DFT results

rev-vdW-DF2 on r2SCAN+rVV10 geometries gives one Sc atom on suspended single-layer 1T-PtS2 with a closest-spaced pair of V_S, one per face (remark: not checked against measurements; the empty opening is metastable; leaving the opening costs more; a lower state that displaces an atom of the sheet isn't counted) an out-of-plane migration barrier through the layer, starting at the deepest site of 0.69 eV.